r²SCAN+rVV10 run on β-ZrF₄(100) carrying one extra ZrF₄ formula unit, added Zr atom (originally bonded to 6 F) carrying 3 hfac (the surface has 3 F fewer), cell area 1.54 nm² (remark: crowded by its periodic images) finished: Bader charge of the Zr atom = 2.83 e, total Bader charge of the ligands = -1.96 e, outward displacement of the Zr atom = 0.38 Å, length of the Zr atom's shortest bond to the surface = 2.06 Å, number of the Zr atom's remaining bonds to the surface = 3
r²SCAN+rVV10 run on (-111) surface of β-ZrF₄, top Zr atom (originally bonded to 6 F) carrying 1 C2H5 (the surface has 1 F fewer), cell area 1.80 nm² finished: Bader charge of the Zr atom = 2.65 e, total Bader charge of the ligands = -0.33 e, outward displacement of the Zr atom = -0.01 Å, length of the Zr atom's shortest bond to the surface = 2.00 Å, number of the Zr atom's remaining bonds to the surface = 5
r²SCAN+rVV10 run on m-ZrO₂(-111) fluorinated to 18.0 F per nm², top Zr atom (originally bonded to already come out onto the surface, 6.4 Å from its site, and has 6 F) carrying 1 CH3 (the surface has 1 F fewer), after surface restructuring, in a cell of 1.33 nm² (remark: includes a rearrangement of the surface; the surface has many rebuilt forms, and lower ones may exist; the surface is metastable, as it has a lower form) finished: Bader charge of the Zr atom = 2.64 e, total Bader charge of the ligands = -0.38 e, outward displacement of the Zr atom = -2.68 Å, length of the Zr atom's shortest bond to the surface = 2.04 Å, number of the Zr atom's remaining bonds to the surface = 7